DFT results

At the r²SCAN+rVV10 level, the reaction O-H* + MoCl5 → O-MoCl4* + HCl at a full inhibitor layer of methanesulfonic acid (bound by MeSO3H + OH* → CH3SO3* + H2O; 3.4 per nm²), less one molecule per cell, on amorphous SiO2 with 4.1 OH/nm² (in-plane cell area 1.45 nm²) (remark: an unconfirmed saddle; one patch of a glass that a learned potential made; the slab has a lower form) shows a partial charge of the reacting O atom at the transition state from Bader analysis of -1.42 e, a partial charge of the reacting H atom at the transition state from Bader analysis of 0.47 e, a partial charge of the reacting Mo atom at the transition state from Bader analysis of 2.18 e and a partial charge of the reacting Cl atom at the transition state from Bader analysis of -0.41 e.